Simulation summary

compound & system & method & remark & mean polar displacement of the anions from their fluorite sites [angstrom] \\
\hline
ZrO₂ in space group Pca2₁ (No. 29) & (101) film at -1% biaxial strain & r²SCAN+rVV10 & - & 0.297 \\
polar orthorhombic (Pca21) Hf₀.₅Zr₀.₅O₂ with Sc on 3.12% of the cation sites and P on 3.12% of the cation sites & stress-free, one quasi-random Hf15Zr15ScPO64 cell & r²SCAN+rVV10 & - & 0.256 \\
gallium-doped ZrO₂ in the polar Pca2_1 phase, Ga on 12.5% of cation sites with compensating V_O on 3.12% of O sites & (001) film at 0% biaxial strain, one quasi-random Zr28Ga4O62 cell & r²SCAN+rVV10 & the polar phase is strongly distorted & 0.167 \\
ZrO₂:N,F in the polar Pca21 orthorhombic phase, 1.56% N and 1.56% F anion-site substitution & stress-free, Zr32O62NF cell & r²SCAN+rVV10 & - & 0.285 \\